Simulation summary

compound & case & theory & remark & energy change from the stoichiometric interface (relative to N2 at 0 K, uncorrected) [eV per N removed] \\
\hline
short-circuited W(110)/wurtzite Al0.67Sc0.33N(0001)/W(110) capacitor & 8 cation planes thick, ordered alloy with zigzag chains of the rarer cation, bcc W strained to fit the film, abrupt single-domain model, with 1/3 N removed for each outermost cation at its top interface, polarized away from the top interface & PBEsol with a finer k-mesh on r2SCAN+rVV10 geometries & not checked against measurements; includes any change in the interface's reconstruction & 1.86 \\